At the r²SCAN+D3(BJ) level, monoclinic Mo1 Te4 W1 [Cm, monoclinic] shows a harmonic average of the effective mass of holes over crystal directions of 1.342 mₑ.